Simulation summary

## amorphous InGaZnO₄ quenched at 270 K/ps, O atom (bonded to 2 In and 1 Ga at 1.90 to 2.24 Å), undefected host, quenched structure no. 4
r2SCAN with semicore states results
remark: such values missed their lab check; a learned potential made the glass
quadrupole coupling C_Q of ¹⁷O: 4.75 MHz